Calculated properties

Hole-type charge carriers in MoO₂F₂ (molybdenum dioxydifluoride) (space group Pmc2₁, No. 26) was studied in r²SCAN+SOC, where its highest power factor over relaxation time (300 K) equals 10 ×10¹⁰ W/(m K² s), its highest power factor over relaxation time (600 K) equals 19 ×10¹⁰ W/(m K² s) and its highest power factor over relaxation time (900 K) equals 26 ×10¹⁰ W/(m K² s). N₂H₇VO₅P (space group P2₁, No. 4) was studied in r²SCAN+U+rVV10, where its mean phonon frequency (V) equals 341 cm-1, its mean phonon frequency (P) equals 635 cm-1, its mean phonon frequency (O) equals 485 cm-1, its mean phonon frequency (N) equals 619 cm-1 and its mean phonon frequency (H) equals 1746 cm-1. Within DFT (r2SCAN), Li2CdSiO4 (space group Pnma) (remark: without LO-TO splitting) is found to have a top optical phonon of 967 cm⁻¹. Conduction electrons in PaCs₂F₇ (space group C2/c, No. 15) was studied in HSE06+SOC (remark: The electrons are so heavy that they may hop rather than move in bands, which the calculation assumes), where its highest power factor over relaxation time (300 K) equals 0.45 ×10¹⁰ W/(m K² s), its highest power factor over relaxation time (600 K) equals 0.60 ×10¹⁰ W/(m K² s) and its highest power factor over relaxation time (900 K) equals 0.58 ×10¹⁰ W/(m K² s). orthorhombic calcium metaplumbate was studied in r²SCAN+SOC (remark: The undoped crystal's own electrons and holes change the coefficient by 10 μV/K or more up to 10¹⁸ per cm³ at 900 K, and the second set's often at heavier doping and lower temperature too. Those values hang on the gap, and on giving electrons and holes the same relaxation time. r2SCAN usually makes a gap too narrow. HSE06 gives these bands a gap of 1.70 eV), where its undoped Seebeck coefficient (900 K) equals -462 μV/K. As measured, Gd2O3 (C2/m) has a linear thermal expansion coefficient of 10.5 10⁻⁶/K (monoclinic, mean). monoclinic gadolinium sesquioxide (space group C2/m, No. 12) was studied in DFT (r2SCAN), where its mean linear thermal expansion (100 K) equals 3.8 ppm/K, its mean linear thermal expansion (200 K) equals 7.0 ppm/K, its mean linear thermal expansion (300 K) equals 8.3 ppm/K, its mean linear thermal expansion (400 K) equals 8.9 ppm/K, its mean linear thermal expansion (500 K) equals 9.2 ppm/K and its mean linear thermal expansion (700 K) equals 9.5 ppm/K. Within DFT (r2SCAN), Ca₂BaO₃ (space group P3̄m1, No. 164) (absolute temperature 300 K) is found to have a lattice thermal conductivity of 4.0 W/(m K), an isotopically pure lattice thermal conductivity of 4.0 W/(m K), a lattice thermal conductivity in 100 nm grains of 3.1 W/(m K), a lattice thermal diffusivity of 1.7 mm²/s, an isochoric heat capacity of 2.28 MJ/(m³ K) and a heat capacity weighted anharmonic linewidth percent of frequency of 3.5. TiPb₄O₆ (space group Cc, No. 9) was studied in DFT (r2SCAN), where its strongest Raman line equals 112 cm-1, its strongest Raman line percent of area equals 16, its strongest Raman line efficiency equals 400 ×10⁻⁹ per cm per sr, its total Raman efficiency equals 2400 ×10⁻⁹ per cm per sr and its mean electronic permittivity equals 5.09. Ca2PN3 (space group Cmce) (at 600 K) was studied in DFT (r2SCAN), where its cubic forces at classical thermal displacements percent of harmonic equals 19, its four phonon percent of heat carrying phonons scattering equals 12 and its tunnelling percent of conductivity equals 17. SnCa₂Te₃ (space group Immm, No. 71) (absolute temperature 300 K) was studied in r²SCAN+rVV10, where its frequency below which heat is carried in 100 nm grains (50%) equals 57 cm-1 and its frequency below which heat is carried in 100 nm grains (90%) equals 91 cm-1. RuFeP₄ (space group P2/m, No. 10) was studied in HSE06+SOC, where its undoped Seebeck coefficient with scattering by density of states (600 K) equals 470 μV/K and its undoped Seebeck coefficient with scattering by density of states (900 K) equals 201 μV/K. Within DFT (r2SCAN), Zn₃As₂O₆ (zinc orthoarsenite) (space group Pbam, No. 55) (absolute temperature 300 K) is found to have a lattice thermal conductivity of 2.0 W/(m K), an isotopically pure lattice thermal conductivity of 2.1 W/(m K), a lattice thermal conductivity in 100 nm grains of 1.5 W/(m K), a lattice thermal diffusivity of 0.99 mm²/s, an isochoric heat capacity of 2.06 MJ/(m³ K) and a heat capacity weighted anharmonic linewidth percent of frequency of 4.0.